Computed values

Q: What does PBE give for the (001) surface of beta-FeB [Pnma, No. 62] (8.0 Å thick)?
A: The vacuum work function is 4.69 eV.
As measured, FeB (Pnma) has a work function of 3.6 eV.

Q: What does revPBE give for the (010) surface of Pt2SSe3 [Cm] (7.4 Å film)?
A: The vacuum work function is 5.13 eV.